Crystal & Symmetry & Case & Functional & Free-carrier plasma energy [eV] \\
\hline
Zn$_{4}$Ni$_{4}$Sr$_{3}$ & Immm & - & r2SCAN, from the optical spectrum & 3.57 \\
RuPuB$_{4}$ & Cmmm & wavelength: 633, thickness: 10 & r2SCAN, from the optical spectrum & 1.80 \\
Ag$_{3}$Sc$_{2}$ & I4/mmm & wavelength: 633, thickness: 10 & r2SCAN, from the optical spectrum & 4.22 \\
Sc4SbTe4 & C2/m & - & r2SCAN+rVV10, from the optical spectrum & 2.76 \\
SnPr$_{4}$Te$_{3}$ & I4/mmm & - & r2SCAN, from the optical spectrum & 3.86 \\
WTaB & Cmcm & - & r2SCAN, from the optical spectrum & 4.68 \\
BiTi$_{3}$Te & P2$_{1}$/m & - & r2SCAN, from the optical spectrum & 1.41 \\
Ni$_{12}$Y$_{2}$P$_{7}$ & P$\bar{6}$ & - & r2SCAN+rVV10, from the optical spectrum & 1.94 \\
SnY$_{4}$Te$_{3}$ & Cmmm & - & r2SCAN, from the optical spectrum & 4.16 \\
ScTiRu2 & Fm-3m & - & r2SCAN, from the optical spectrum & 6.22 \\
ZnNd$_{4}$Te$_{3}$ & Cmmm & - & r2SCAN+rVV10, from the optical spectrum & 2.33 \\
CaCu5-type Fe$_{5}$Y & - & - & r2SCAN, from the optical spectrum & 4.28 \\
Hf2CN & R-3m & - & r2SCAN, from the optical spectrum & 6.95 \\
Cu$_{10}$YSr & Pmmm & - & r2SCAN, from the optical spectrum & 5.32 \\
Ga$_{2}$Au$_{3}$Ca$_{2}$ & Cmcm & - & r2SCAN, from the optical spectrum & 3.94 \\
TmIr3B2 & P6/mmm & - & r2SCAN, from the optical spectrum & 4.41 \\
dimolybdenum trisulfide & P2$_{1}$/m & - & r2SCAN, from the optical spectrum & 2.85 \\
Ir$_{3}$Se$_{8}$ & R$\bar{3}$ & - & r2SCAN, from the optical spectrum & 2.18 \\
SrIr3Ga2 & P6/mmm & - & r2SCAN, from the optical spectrum & 5.65 \\
IrLa$_{4}$Se$_{3}$ & Cmmm & - & r2SCAN, from the optical spectrum & 2.39 \\
Mn$_{2}$TaB$_{4}$ & Immm & - & r2SCAN, from the optical spectrum & 3.96 \\
Cu$_{7}$Ge$_{3}$ & C2/m & - & r2SCAN, from the optical spectrum & 7.12 \\
Bi$_{2}$RhCa & P4/nmm & - & r2SCAN, from the optical spectrum & 5.74 \\
CuMnSb$_{2}$ & P$\bar{3}$m1 & - & r2SCAN, from the optical spectrum & 4.74 \\